Task: estimate the DFT-r2SCAN result for Ca2Pd4Ga3Ge (P-4m2).
Answer: Ca-3d N(EF) per eV per Ca atom 0.45, Pd-4d N(EF) per eV per Pd atom 0.32, Ga-4s N(EF) per eV per Ga atom 0.073, Ga-4p N(EF) per eV per Ga atom 0.61, Ge-4s N(EF) per eV per Ge atom 0.051 and Ge-4p N(EF) per eV per Ge atom 0.52

Task: estimate the DFT-r2SCAN result for Ag5S (Cmmm).
Answer: imaginary dielectric function ε2 (interband only) at 0.5 eV 8.3, imaginary dielectric function ε2 (interband only) at 0.75 eV 9.1, imaginary dielectric function ε2 (interband only) at 1 eV 12, imaginary dielectric function ε2 (interband only) at 1.25 eV 14, imaginary dielectric function ε2 (interband only) at 1.5 eV 16 and imaginary dielectric function ε2 (interband only) at 2 eV 18

Task: estimate the DFT-r2SCAN result for Ta3MnFe8 (R3m).
Answer: volume scaling exponent of the magnetic moment 1.10 and bulk modulus B 188 GPa

Q: What does DFT-r2SCAN give for YbTiSbO6 (P312)?
A: The opposite-spin valence band edge below the VBM is 0.12 eV and the opposite-spin conduction band edge above the CBM is 2.26 eV.

Task: estimate the DFT-HSE06 result for Rb3Mg2PaO6 (C2/m).
Answer: calculated minimum direct band gap 5.16 eV, calculated SOC-corrected band gap 4.85 eV and calculated minimum direct band gap with spin-orbit coupling 4.99 eV

Task: estimate the r2SCAN+U result for Rb2CoO4 (Pnma).
Answer: energy above hull (E_hull) 156 meV per atom and density ρ 3.85 g/cm^3

Q: What does r2SCAN+rVV10 give for Cu(H3PO4)2(H2PO4)2 (P-1)?
A: The ΔEf is -1.65 eV per atom.

Task: estimate the DFT-r2SCAN result for Ca4Au2Ge (R-3m).
Answer: average Bader charge of Ca 1.34 e, average Bader charge of Au -1.86 e and average Bader charge of Ge -1.64 e

Q: What does r2SCAN+rVV10 give for C12H14O2 (P-1)?
A: The elastic modulus c45 is 5.5 GPa, the elastic modulus c46 is 1.0 GPa and the elastic modulus c56 is 0.3 GPa.

Q: What does r2SCAN+rVV10 give for BaAlCl5 (C2/c)?
A: The electron m* (∥ b) is 0.47 m_e, the electron effective mass at 15° from the c axis is 0.52 m_e and the electron eff. mass (15° off the (100) normal) is 0.58 m_e.

Task: estimate the r2SCAN + SOC result for Cs2AgYF6 (Fm-3m).
Answer: SOC-induced valence-band spin splitting 0.00 meV, linear spin-splitting coefficient for holes 0.00 eV Å, spin-orbit-induced spin splitting in the conduction band 0.00 meV and coefficient α of the linear-in-k spin splitting in the conduction band 0.00 eV Å

Task: estimate the DFT-r2SCAN result for Gd2Mo2C3 (C2/m) (remark: metallic, and in good metals electrons carry most of the heat).
Answer: bulk modulus divided by modulus of rigidity 1.60, longitudinal elastic wave velocity (vl) 5.84 km s⁻¹, speed of sound (transverse waves) 3.41 km s⁻¹, average acoustic velocity 3.78 km s⁻¹, TD 455 K and κL,min 1.2 W/mK

Q: What does DFT-r2SCAN give for Rh5AgIn4 (P4/mmm)?
A: The reflectivity at 450 nm is 48 %, the reflectivity at 550 nm is 52 %, the reflectivity at 633 nm is 54 % and the reflectivity at 650 nm is 54 %.

Task: estimate the DFT-r2SCAN result for Pt3CuAu2 (P-3m1).
Answer: Cu-site Vzz -2.53 ×10²¹ V/m², Cu quadrupolar asymmetry parameter ηQ 0.00, magnitude of the Cu quadrupole coupling constant 13.5 MHz and Cu NQR frequency ν_NQR (highest line) 6.73 MHz

Task: estimate the DFT-r2SCAN result for W2Ga5 (P4/mbm).
Answer: volume-normalized absorption cross section of a small nanosphere in water (400–700 nm) 12 μm²/μm³ and volume-normalized absorption cross section of a small nanosphere in water (700–1350 nm) 4.6 μm²/μm³

Task: estimate the r2SCAN+rVV10 result for Cr4VTe8 (P-3m1).
Answer: density of states at the Fermi level with spin-orbit coupling 0.32 per eV per atom

Q: What does r2SCAN+rVV10 give for CsTl2Zn2Cl7 (R32)?
A: The calculated minimum direct band gap is 4.31 eV and the calculated SOC-corrected band gap is 3.95 eV.

Q: What does DFT-r2SCAN give for Ba4HfRu3O12 (R-3m)?
A: The barium 5p occupation number per atom is 5.9, the barium 5p band centre (filled states only, valence band top at zero) is -12.24 eV, the hafnium 5d occupation number per atom is 1.8, the hafnium 5d band centre (filled states only, valence band top at zero) is -4.50 eV, the ruthenium 4d occupation number per atom is 5.9 and the ruthenium 4d band centre (filled states only, valence band top at zero) is -3.75 eV.

Task: estimate the r2SCAN+rVV10 result for C14H14N4O7 (P21).
Answer: ΔEf -0.24 eV per atom

Q: What does r2SCAN+rVV10 give for C6H4F2 (P21/c)?
A: The atomic volume is 9.8 A^3/atom.

Task: estimate the DFT-r2SCAN result for ScHf2ZnN (P4/mmm).
Answer: plasma energy ħω_p 4.01 eV, Fermi velocity vF (rms) 4.98 ×10⁵ m/s, interconnect figure of merit ρλ 15.4 ×10⁻¹⁶ Ω m², min. plasma freq. 4.00 eV, maximum plasma energy ħω_p 4.02 eV and resistivity–mean free path product along the best axis 15.4 ×10⁻¹⁶ Ω m²

Q: What does r2SCAN+rVV10 give for Na2La2PaSe6 (C2/m)?
A: The conduction-band effective mass is 2.60 m_e.

Task: estimate the DFT-r2SCAN result for Sr2Pt4AgAs3 (P-4m2).
Answer: shortest Pt–As distance 2.42 Å, shortest Pt–Ag distance 2.63 Å and shortest Sr–Pt distance 3.35 Å

Task: estimate the DFT-r2SCAN result for Ti2PdSi2 (C2/m).
Answer: reflectivity at 450 nm 47 %, reflectivity at 550 nm 50 %, reflectivity at 633 nm 52 % and reflectivity at 650 nm 53 %

Task: estimate the DFT-r2SCAN result for ordered K0.4Na0.6H (C2/m).
Answer: r2SCAN band gap without spin-orbit coupling 3.74 eV

Q: What does DFT-r2SCAN give for LiOsO4 (P2/c)?
A: The electronic DOS at the Fermi energy is 0.31 per eV per atom.

Task: estimate the DFT-r2SCAN result for Sc2Mg (I4/mmm).
Answer: electron count per formula unit in the interstitial region 0.49

Task: estimate the r2SCAN+rVV10 shifted to the HSE06 gap result for Tl3BiS3 (P21/m).
Answer: n(589 nm) for E ⊥ bc 4.05, n (E ∥ b, λ = 589 nm) 4.17 and refractive index along the c axis at 589 nm 4.25

Q: What does DFT-r2SCAN give for Zr2TiNi2Pd2As4 (Pm)?
A: The Zr-4d N(EF) per eV per Zr atom is 0.17, the Ti-3d N(EF) per eV per Ti atom is 0.27, the Ni-3d N(EF) per eV per Ni atom is 0.14, the Pd-4d N(EF) per eV per Pd atom is 0.060, the As-4s N(EF) per eV per As atom is 0.003 and the As-4p N(EF) per eV per As atom is 0.061.

Q: What does DFT-r2SCAN give for LaCoGeSi2 (I4mm)?
A: The lanthanum 5d occupation number per atom is 2.4, the centroid of the occupied La 5d PDOS (EF = 0) is -3.45 eV, the lanthanum 4f occupation number per atom is 0.2, the centroid of the occupied La 4f PDOS (EF = 0) is -1.90 eV, the cobalt 3d occupation number per atom is 8.0 and the centroid of the occupied Co 3d PDOS (EF = 0) is -2.02 eV.

Q: What does DFT-r2SCAN give for La2RhPt3Zn4 (P-4m2)?
A: The average Bader volume of La is 21.2 Å^3, the average Bader volume of Rh is 19.6 Å^3, the average Bader volume of Pt is 24.9 Å^3 and the average Bader volume of Zn is 13.5 Å^3.

Q: What does r2SCAN+rVV10 give for C10H10Cd2N4O10 (P21/c)?
A: The cadmium 4d occupation number per atom is 10, the cadmium 4d band centre (filled states only, valence band top at zero) is -6.40 eV, the carbon 2p occupation number per atom is 2.3, the carbon 2p band centre (filled states only, valence band top at zero) is -5.48 eV, the oxygen 2p occupation number per atom is 4.8 and the oxygen 2p band centre (filled states only, valence band top at zero) is -3.63 eV.